First-principles data

| crystal | symmetry | system | theory | remark | result |
|---|---|---|---|---|---|
| C10H8ClP3 | P-1 | - | r2SCAN+rVV10 | - | mean electron effective mass 2.49 electron masses |
| Ba2SrZr2HfO9 | P-3m1 | - | DFT-HSE06 | - | computed smallest direct gap 5.135 eV; hole mass (harmonic mean over directions) 1.201 m_e |
| In2AgSb | Amm2 | - | PET-MAD-S 1.6 (machine-learned potential) | - | formation energy 0.01 eV per atom |
| Mg2InSbO6 | R3 | +1% uniaxial strain along [0001] | DFT-r2SCAN | - | volume 11.3 Å³ per atom |
| Sn4Cu2Pd | C2/m | - | r2SCAN+SOC | - | computed band gap 0.00 eV |
| C6H9N3S2 | P21 | at 0.5 GPa | HSE06+D3(BJ) | - | computed smallest direct gap 2.647 eV |
| IrGa6TeSe | P-62c | - | DFT-PBEsol | - | formation energy -0.16 eV per atom |
| Cu3Au-type Cu3Pt | - | -2% biaxial strain parallel to (110) | PET-MAD-S 1.6 (machine-learned potential) | - | energy relative to the unstrained cell 10.03 meV/atom; mean in-plane stress, positive in tension -6.543 GPa |
| Ni5Fe | Cmmm | - | DFT-r2SCAN | - | net magnetic moment 1.08 μB per atom |
| Ga4B3N7 | R3m | - | PET-OMat-S (machine-learned potential) | - | shear modulus (Hill average) 91.47 GPa; Young's modulus (Hill average) 240.4 GPa; elastic constant C11 297.8 GPa; elastic constant C12 201.8 GPa; elastic constant C13 96.86 GPa; elastic constant C33 578.0 GPa |
| ZnCaPH | R-3m | - | DFT-PBEsol | without LO-TO splitting | highest zone-center phonon frequency 1295 cm⁻¹ |
| HfSb | Fm-3m | - | PET-OMat-S (machine-learned potential) | - | energy relative to the P63/mmc structure 117.8 meV/atom |
| WPSe5 | C2/c | - | PET-MAD-S 1.6 (machine-learned potential) | - | shear modulus (Hill average) 23.55 GPa; Young's modulus (Hill average) 59.62 GPa; Poisson's ratio (Hill average) 0.266; longitudinal speed of sound in a polycrystal 3.552 km/s; transverse speed of sound in a polycrystal 2.005 km/s; elastic Debye temperature 228.0 K |
| C10H6Br2N4 | P-1 | - | HSE06+D3 | - | density 2.032 g/cm³; mean distance to the nearest neighbour 1.236 Å; lattice constant a 5.086 Å; lattice constant b 9.541 Å; lattice constant c 12.54 Å; mean distance from the Br site to its first shell of neighbours 1.870 Å |
| PbMg2Se2Te | Cmc21 | - | LAK | - | hole mass (harmonic mean over directions) 1.213 m_e |
| AlTiS3 | Pnma | - | DFT-PBEsol | - | volume 16.6 Å³ per atom |